Crystal & Space group & System & Theory & Theoretical E$_g$^dir [eV] \\
\hline
barium hexafluorostannate(001) surface & Fm$\bar{3}$m & film thickness 9.1 Å & HSE06 hybrid DFT & 7.731 \\